With RPBE on r²SCAN geometries, we obtain for Rh dissolved in MoSi₂ (molybdenum disilicide) [I4/mmm] (chemical potentials bounded by the elemental phases or spontaneous vacancy formation, competing compounds not considered) (remark: not checked against measurements; may not be converged with the cell's size; this route is in doubt) a Q_int (equilibrium, Mo-rich, from the most stable site) of 5.43 eV and a Q_int (equilibrium, Si-rich, from the most stable site) of 6.81 eV.